Simulation summary

We ran r2SCAN ΔSCF on r2SCAN+rVV10 geometries on a surface Ru atom (bonded to 6 Al and 4 Ru, and to O of the adsorbate; 0.1 Å above the adsorbate-free surface's top heavy atom) beside intact adsorbed MeOH on bare (110) face of RuAl (areal coverage of 1.00 per square nanometer) (remark: its lab check passed, but had no case like this) and found that its ΔE_B(Ru 3d5/2) relative to the substrate line is 0.15 eV, its Ru 3d5/2 core-level shift excluding final-state screening, relative to the same line of the substrate is 0.30 eV and its core-hole screening contribution to the Ru 3d5/2 BE shift relative to the substrate signal is -0.15 eV.